formula; symmetry; case; theory; remark; specific surface energy [J m⁻²]
Sr2LuNbO6; P21/c; (010) surface, 8.7 Å film; HISS; doubtful: it includes the strain energy of another functional's geometry; 1.27